DFT results

| Formula | Space group | Case | Functional | Remark | Result |
|---|---|---|---|---|---|
| beryllium and tin co-doped AlN, hexagonal BN-like polymorph with planarity enforced, 4.17% and 4.17% of cation sites respectively | - | zero external stress, random alloy modelled by one Al44Be2Sn2N48 SQS | r²SCAN | not checked against measurements | total energy difference with respect to the wurtzite phase 254.5 meV per formula unit |
| ordered In0.25Al0.75As | P-43m, #215 | substitutional Au on the Al site (Au_Al), alloy with ordered site occupancies | r²SCAN with HSE06 band edges | spin-orbit coupling matters here, and is left out; less sure for a partly filled d or f shell; a lower state may be missing | charge-state transition level (+1/0) referenced to the VBM 0.39 eV; charge-state transition level (+1/0) under the CBM 1.76 eV; charge-state transition level (0/-1) referenced to the VBM 0.76 eV; charge-state transition level (0/-1) under the CBM 1.39 eV |